DFT results

LDA predicts that neutral Vac_La in lanthanum nitride (LaN2) [I4/mmm] (24-atom supercell, La-rich conditions) (remark: doubtful: it includes the strain energy of another functional's geometry) has an E_f of 5.35 eV. BEEF-vdW predicts that a (110) slab of Zr-Au-Ag compound Zr2AuAg [P4mm] (7.4 Å thick layer) has a workfunction of 4.25 eV. v2-sregTM gives a (110) slab of Mg-Sc-Ir compound MgSc2Ir [Fm-3m] (9.4 Å thick layer) a DOS within ~0.2 eV of E_F of 0.994 states/eV per atom. HSE predicts that O_P in barium palladium phosphide (BaPd2P4) [I4/mmm] (1/16 substitution) has a DOS within ~0.4 eV of E_F of 0.171 states/eV per atom. GGA-PBEsol predicts that a (110) slab of Nb-Pd-Au compound Nb5Pd4Au [P4/mmm] (5.9 Å thick layer) has a DOS within ~0.2 eV of E_F of 0.805 states/eV per atom. WC predicts that Al2AsGa4N3P2 [R3] (remark: doubtful: it includes the strain energy of another functional's geometry) has a formation energy per atom of -0.45 eV/atom. HSE predicts that the (001) surface of CaNi4Ge6 [I-42m] (4.4 Å film) (remark: doubtful: it includes the strain energy of another functional's geometry) has an E_surf of 1.06 J/m². HSEsol gives a freestanding sheet of manganese iron sulfide (MnFeS2) [P-4m2] (1 ML) a DOS within ~0.2 eV of E_F of 0.262 states/eV per atom, a spin polarisation near the Fermi level of 11.38 % and a largest single-site spin moment (m_max) of 4.127 μB. HSE predicts that the Sn-Hg-Bi compound Sn2HgBi2 [P-1] (remark: doubtful: it includes the strain energy of another functional's geometry) has a formation energy per atom of 0.11 eV/atom. r2SCAN+rVV10 predicts that neutral Vac_O (site 3 of 3) in barium lanthanum ruthenium oxide (Ba2LaRuO6) [P-1] (30-atom simulation cell, with respect to the elemental phases) (remark: not the ground state; doubtful: it includes the strain energy of another functional's geometry) has an E_f of 4.61 eV. LDA gives Si_Al (site 3 of 4) in Ni-Cu-Al compound NiCu3Al2 [P3m1] (Si doping level: 6.25%) a DOS within ~0.4 eV of E_F of 0.505 states/eV per atom, a net spin magnetic moment per cell of 0.002 μB and a largest single-site spin moment (m_max) of 0.001 μB. r2SCAN+D3(BJ) gives Pd substituting for Ga in wurtzite GaP [P63mc] (1 in 18) a ΔE_sub of 2.19 eV. GGA-PBEsol predicts that a (100) slab of Co-Pt-Cu compound CoPtCu2 [I4/mmm] (3.6 Å thick layer) has an E_surf of 2.12 J/m². r2SCAN+SOC gives neutral Vac_Ge (5-fold site) in calcium platinum copper germanide (Ca2Pt4CuGe3) [P-4m2] (30-atom simulation cell, with respect to the elemental phases) (remark: doubtful: it includes the strain energy of another functional's geometry) an E_f of 2.09 eV. LDA predicts that P_N (6-fold site) in yttrium zinc nitride (YZn3N3) [P63/mmc] (1/18 substitution) has a theoretical maximum gap around the Fermi energy of 0.572 eV and a theoretical E_LUMO − E_HOMO of 0.572 eV. r²SCAN gives neutral Vac_H in potassium barium cobalt hydride (KBaCoH6) [F-43m] (36-atom simulation cell, with respect to the elemental phases) an E_f of 1.21 eV.